| Crystal | System | Functional | Remark | Result |
|---|---|---|---|---|
| tetragonal (P42/nmc) phase of Hf0.75Zr0.25O2 doped with Sc on 6.25% of cation sites, with 1.56% of the O sites vacant for charge compensation | fully relaxed Hf23Zr7Sc2O63 supercell, one special quasi-random structure | HSE06 on r2SCAN+rVV10 geometries | not checked against measurements | calculated band gap (counting any defect levels) 5.81 eV |
| Sr-doped monoclinic Hf0.5Zr0.5O2 (P21/c) with Sr on 6.25% of cation sites and charge-compensating vacancies on 3.12% of O sites | ε_xx = ε_yy = +2% referred to the polar phase's (001) plane, this phase's own lowest-energy orientation, one SQS realization, Hf15Zr15Sr2O62 | DFT (r2SCAN) | not checked against measurements | calculated band gap (counting any defect levels) 4.25 eV |
| (Ca, Hf) co-doped layered hexagonal GaN with 16.7% Ca and 16.7% Hf on the cation sites, layers held flat | epitaxially strained to the (0001) plane of the wurtzite phase at +2% biaxial strain, single Ga32Ca8Hf8N48 SQS | DFT (LDA) | the same calculation in HSE06 missed its lab check | calculated band gap (counting any defect levels) 1.40 eV |
| polar o-ZrO2 with 3.12% of the cations replaced by Be and 1.56% of the O sites left vacant as compensation | (001) epitaxial film, biaxial strain of -2%, alloy modelled by one Zr31BeO63 SQS, spatially uniform switching by oxygen transit through the metal planes, via Pbcm | HSE06 on r2SCAN+rVV10 geometries | - | calculated band gap (at the transition state) 4.73 eV |
| polar orthorhombic (Pca21) HfO2 with In on 6.25% of the cation sites and compensating vacancies on 1.56% of the O sites | (111) film at +2% biaxial strain, one quasi-random Hf30In2O63 cell, uniform polarization reversal with oxygen crossing the cation planes, through Pbcm | HSE06 on r2SCAN+rVV10 geometries | - | calculated band gap (at the transition state) 4.91 eV |
| 8-formula-unit perovskite BaTiO3 cell containing 1 Mg in place of Ti and 1 vacant O site | most stable of the configurations tested, unstressed, monoclinic Cm | DD-PBE0 on r2SCAN+rVV10 geometries | not checked against measurements | calculated band gap 3.53 eV |
| polar orthorhombic (Pca21) Hf0.5Zr0.5O2 with Cr on 18.8% of the cation sites and compensating vacancies on 4.69% of the O sites | stress-free, one quasi-random Hf13Zr13Cr6O61 cell, uniform polarization reversal with oxygen crossing the cation planes, through Pbcm | HSE06 on r2SCAN+rVV10 geometries | an electronic state is unsure | calculated band gap (at the transition state) 3.31 eV |
| polar o-ZrO2 with 3.12% of the cations replaced by Zn and 1.56% of the O sites left vacant as compensation | (111) film, biaxial strain ε = 0%, one Zr31ZnO63 quasirandom cell, lowest-lying unconstrained +P to −P path found, 32 f.u. | HSE06 on r2SCAN+rVV10 geometries | - | calculated band gap (at the transition state) 5.43 eV |
| wurtzite GaN alloyed with Mg and Si at 8.33% and 8.33% of the cation sites, respectively | ε = 0% (biaxial), (0001) film, Ga40Mg4Si4N48 SQS supercell, collective wurtzite-to-wurtzite inversion via the layered-hexagonal geometry | HSE06 on r2SCAN+rVV10 geometries | - | calculated band gap (at the transition state) 3.08 eV |
| Y-doped monoclinic HfO2 (P21/c) with Y on 6.25% of cation sites and charge-compensating vacancies on 1.56% of O sites | ε_xx = ε_yy = +1% referred to the polar phase's (001) plane, this phase's own lowest-energy orientation, one SQS realization, Hf30Y2O63 | DFT (r2SCAN) | not checked against measurements | calculated band gap (counting any defect levels) 4.12 eV |
| Zn0.67Mg0.33O with 8.33% cation-site Sc doping compensated by 4.17% cation-site vacancies in the layered-hexagonal (h-BN-type) phase, layers held planar | fully relaxed Zn26Mg16Sc4O48 supercell, one special quasi-random structure | HSE06 on r2SCAN+rVV10 geometries | this method missed its lab check | calculated band gap (counting any defect levels) 3.48 eV |
| antipolar orthorhombic (Pbca) ZrO2 with Sc on 6.25% of the cation sites and W on 3.12% of the cation sites | stress-free, one quasi-random Zr29Sc2WO64 cell | HSE06 on r2SCAN+rVV10 geometries | not checked against measurements | calculated band gap (counting any defect levels) 4.05 eV |
| (Mg, W) co-doped layered hexagonal GaN with 12.5% Mg and 4.17% W on the cation sites, layers held flat | fully relaxed Ga40Mg6W2N48 supercell, one special quasi-random structure | HSE06 on r2SCAN+rVV10 geometries | this method missed its lab check | calculated band gap (counting any defect levels) 2.24 eV |
| polar o-Hf0.5Zr0.5O2 with 6.25% of the cations replaced by Er and 1.56% of the O sites left vacant as compensation | (001) film with ε_xx = ε_yy = 0% in the film plane, one Hf15Zr15Er2O63 SQS supercell, homogeneous reversal, former spacer layers carrying the polarization afterwards and former polar layers acting as spacers | HSE06 on r2SCAN+rVV10 geometries | 4f levels left out | calculated band gap (at the transition state) 5.25 eV |
| wurtzite GaN alloyed with Mg and Hf at 8.33% and 8.33% of the cation sites, respectively | (0001) film, biaxial strain ε = 0%, one Ga40Mg4Hf4N48 quasirandom cell, lowest-lying unconstrained +P to −P path found, 48 f.u. | HSE06 on r2SCAN+rVV10 geometries | - | calculated band gap (at the transition state) 2.93 eV |
| Hf0.5Zr0.5O2 in the tetragonal P42/nmc phase with 12.5% lanthanum and 6.25% tungsten substitution on the cation sublattice | fully relaxed Hf13Zr13La4W2O64 supercell, one special quasi-random structure | DFT (LDA) | not checked against measurements; the tetragonal cell is distorted, and is tetragonal only on average | calculated band gap (counting any defect levels) 2.87 eV |